Calculated properties

PBEsol, quasi-harmonic to first order gives Sr8Pd (space group Fm-3m, cubic) a direction-averaged linear CTE at 300 K from PBEsol of 18.8 ppm/°C, a thermodynamic Gruneisen parameter γth from PBEsol at T = 300 K of 0.91 and a thermal pressure coefficient αK_T at 300 K (PBEsol) of 0.80 MPa/K. PBEsol, quasi-harmonic to first order gives Mo3NiPt2 (space group Pmma, orthorhombic) a direction-averaged linear CTE at 300 K from PBEsol of 7.0 ppm/°C, a DFT-PBEsol average linear TEC in the range 300–1000 K of 7.4 ppm/°C, a thermodynamic Gruneisen parameter γth from PBEsol at T = 300 K of 2.16 and a thermal pressure coefficient αK_T at 300 K (PBEsol) of 6.02 MPa/K. PBEsol, quasi-harmonic to first order predicts that Ba2LaIn4B4N4 (space group P-6m2) has a direction-averaged linear CTE at 300 K from PBEsol of 14.2 ppm/°C, a thermodynamic Gruneisen parameter γth from PBEsol at T = 300 K of 1.31, a thermal pressure coefficient αK_T at 300 K (PBEsol) of 1.87 MPa/K, a coefficient of linear thermal expansion parallel to the a axis at 300 K calculated with PBEsol of -0.7 ppm/°C, an αb (300 K, PBEsol) of -0.7 ppm/°C and a PBEsol thermal expansion coefficient of lattice parameter c at T = 300 K of 43.9 ppm/°C.